Li3TbP2(01-13) surface in #164 / r2SCAN / surface energy: 0.85 J/m2